First-principles data

formula, space group, case, functional, r2SCAN+U energy of the highest occupied 4f state [eV], energy position of the first unoccupied 4f state from r²SCAN+U [eV]
GdAlNb2O6, C2/m, "U: 5, valence: 3", "r2SCAN+U, with Gd³⁺ and U = 5 eV", -8.0, 3.8